First-principles data

monoclinic La₃Pt₄In₇ intermetallic [C2/m]
functional: r2SCAN
shear modulus: 28 GPa
Young's modulus (Y): 76 GPa

Ti2Ta2In [I4/mmm]
functional: r2SCAN
shear modulus: 69 GPa
Young's modulus (Y): 177 GPa

orthorhombic AgAlSeS [I2₁2₁2₁]
functional: r2SCAN
shear modulus: 18 GPa
Young's modulus (Y): 49 GPa

monoclinic SrPd₂Bi₂ intermetallic [P2₁/m]
functional: r²SCAN+rVV10
shear modulus: 17 GPa
Young's modulus (Y): 47 GPa

monoclinic CuGaSeS [Cc]
functional: r2SCAN
shear modulus: 36 GPa
Young's modulus (Y): 93 GPa

tetragonal zinc silicon arsenide [P4̄m2]
functional: r²SCAN+rVV10
shear modulus: 48 GPa
Young's modulus (Y): 119 GPa

rhombohedral scandium bismuth telluride (Sc₂BiTe) [R3̄m]
functional: r2SCAN
shear modulus: 37 GPa
Young's modulus (Y): 94 GPa

orthorhombic strontium lanthanum copper silicide (SrLaCuSi₃) [Fmmm]
functional: r2SCAN
shear modulus: 59 GPa
Young's modulus (Y): 142 GPa

BaNiO3 [Pm-3m]
functional: r2SCAN
shear modulus: 70 GPa
Young's modulus (Y): 180 GPa

trigonal magnesium zirconium nitride (Mg₂ZrN₂) [P3̄m1]
functional: r²SCAN+rVV10
shear modulus: 63 GPa
Young's modulus (Y): 161 GPa

monoclinic strontium tungsten nitride (SrWN₃) [P2₁/c]
functional: r2SCAN
shear modulus: 44 GPa
Young's modulus (Y): 112 GPa

La2Ti2O7 [Cmc21]
functional: r2SCAN
shear modulus: 71 GPa
Young's modulus (Y): 183 GPa